Computed values

- Nb2TiVO8 (Cm), -1.6% biaxial strain in the (001) plane: r²SCAN magnetic moment 0.17 μB per atom